{"formula": "nitrided SiO2 on Si(001)", "case": "Si dangling bond (backed by three O) with added OH (charge 0; 5.4 Å into the amorphous SiO2 from the interface; nearest its centre are O at 0.4 Å, H at 1.0 Å and Si at 1.3 Å) in a stack", "xc": "PBEsol on HSE06 geometries", "remark": "atoms' shifts narrowly missed their lab check; one small model of the interface", "Si 2p ΔBE due to the defect (initial state, single atom, r = 1.3 Å from the defect centre) [eV]": 0.29, "defect-induced O 1s core-level binding energy shift (initial-state approximation, single atom at 2.3 Å from the defect centre, lower-valued of 2 groups there) [eV]": -0.01, "initial-state ΔBE(O 1s) due to the defect (single atom, higher ΔBE of 2 site types 2.3 Å from defect center) [eV]": 0.06, "O 1s ΔBE due to the defect (initial state, single atom, r = 2.4 Å from the defect centre) [eV]": -0.05, "O 1s ΔBE due to the defect (initial state, single atom, r = 2.8 Å from the defect centre) [eV]": 0.42, "O 1s ΔBE due to the defect (initial state, single atom, r = 3.0 Å from the defect centre) [eV]": -0.13}
{"formula": "nitrided SiO₂ on Si₀.₇₅Ge₀.₂₅(110) strained to silicon", "case": "N dangling bond (backed by two Si) (charge +1; 0.2 Å into the Si0.75Ge0.25 from the interface; nearest its centre are N at 0.0 Å, Si at 1.7 Å and Si at 1.7 Å) in a stack", "xc": "PBEsol on HSE06 geometries", "remark": "atoms' shifts narrowly missed their lab check; one small model of the interface; the defect has rebonded away from its first site", "Si 2p ΔBE due to the defect (initial state, single atom, r = 3.9 Å from the defect centre) [eV]": 0.21, "O 1s ΔBE due to the defect (initial state, single atom, r = 3.9 Å from the defect centre) [eV]": -0.04, "Si 2p ΔBE due to the defect (initial state, single atom, r = 4.0 Å from the defect centre) [eV]": 0.36, "Ge 2p ΔBE due to the defect (initial state, single atom, r = 4.0 Å from the defect centre) [eV]": 0.30}
{"formula": "monoclinic HfO₂(001) film on an amorphous SiO₂ substrate", "case": "interstitial H (charge -1; 3.1 Å into the amorphous SiO2 from the interface; nearest its centre are H at 0.0 Å, Si at 1.5 Å and O at 2.5 Å) in a stack", "xc": "PBEsol on HSE06 geometries", "remark": "atoms' shifts narrowly missed their lab check; one small model of the interface", "Si 2p ΔBE due to the defect (initial state, single atom, r = 1.5 Å from the defect centre) [eV]": -0.44, "change in O 1s binding energy on introducing the defect (initial-state model, single-atom value, 3rd highest among 3 kinds of site 2.5 Å from the defect centre) [eV]": -0.46, "initial-state O 1s chemical shift caused by the defect, mean over 2 atoms at d = 2.5 Å from the defect's centre, the 2nd highest of 3 groups there [eV]": -0.26, "initial-state O 1s core-level shift (CLS) in binding energy due to the defect for a single atom at 2.5 Å from its centre (highest in value of 3 inequivalent sites there) [eV]": 0.40, "defect-induced initial-state O 1s binding-energy shift averaged over 2 atoms 2.6 Å from the defect center [eV]": -0.18, "defect-induced Si 2p core-level binding energy shift (initial-state approximation, single atom at 2.8 Å from the defect centre, lower-valued of 2 groups there) [eV]": -0.26}
{"formula": "SiO₂/4H-SiC stack with (0001) and (000-1) interfaces", "case": "Si vacancy (charge +2; 5.8 Å into the 4H-SiC from the interface at the Si face (0001) of 4H-SiC; nearest its centre are C at 0.5 Å, C at 1.6 Å and C at 1.6 Å) in a stack", "xc": "PBEsol on HSE06 geometries", "remark": "atoms' shifts narrowly missed their lab check; one small model of the interface; atoms move off their sites", "initial-state Si 2p binding-energy shift caused by the defect, mean over 2 atoms 3.1 Å from the defect's centre, the 3rd highest in value of 3 sorts there [eV]": 0.82, "initial-state Si 2p chemical shift caused by the defect, mean over 2 atoms at d = 3.1 Å from the defect's centre, the 2nd highest of 3 groups there [eV]": 0.90, "initial-state Si 2p core-level shift (CLS) in binding energy due to the defect for a single atom at 3.1 Å from its centre (highest in value of 3 inequivalent sites there) [eV]": 1.19, "defect-induced initial-state Si 2p binding-energy shift averaged over 2 atoms 3.2 Å from the defect center [eV]": 1.17, "C 1s ΔBE due to the defect (initial state, single atom, r = 3.5 Å from the defect centre) [eV]": 0.98}